Crystal, Functional, Remark, Em of the substitutional Zr–Mo vacancy pair [eV]
zirconium diffusion in the Mo lattice, DFT-PBEsol, the same calculation in r2SCAN missed its lab check, 1.35